First-principles data

formula & symmetry & method & result \\
\hline
tetragonal TaFe$_3$Co$_8$Ga$_4$ & P4/mmm, #123 & r2SCAN & volume 11.9 Å³ per atom \\
orthorhombic Ga$_2$SiO$_3$ & Cmc2$_1$, #36 & r2SCAN & energy of formation -1.91 eV per atom \\